the Bethe-Salpeter equation (on r2SCAN's bands, from G0W0's gap) predicts that NdBr2Cl (Pm) (remark: 4f levels left out) has a theoretical photon energy of the first bright exciton (counted from G0W0's gap) of 5.56 eV.

the Bethe-Salpeter equation (on r2SCAN's bands, from G0W0's gap) gives orthorhombic PrGaO3 (remark: 4f levels left out) a theoretical photon energy of the first bright exciton (counted from G0W0's gap) of 5.95 eV.

the Bethe-Salpeter equation (on r2SCAN's bands, from G0W0's gap) gives Si2(CN2)N2 (Aea2) a theoretical photon energy of the first bright exciton (counted from G0W0's gap) of 6.53 eV.

the Bethe-Salpeter equation (on r2SCAN's bands, from G0W0's gap) predicts that γ-MgH2 (Pbcn) has a theoretical photon energy of the first bright exciton (counted from G0W0's gap) of 6.16 eV.